{"compound": "GdIn3", "space_group": "Pm-3m, #221", "method": "r2SCAN", "Gd 5d projected DOS at the Fermi level (states/eV per Gd atom)": 0.53, "Gd 4f projected DOS at the Fermi level (states/eV per Gd atom)": 0.083, "In 5s projected DOS at the Fermi level (states/eV per In atom)": 0.12, "In 5p projected DOS at the Fermi level (states/eV per In atom)": 0.26}
{"compound": "Hg3MnBr8", "space_group": "R-3m, #166", "method": "HSE06", "theoretical band gap [eV]": 2.58}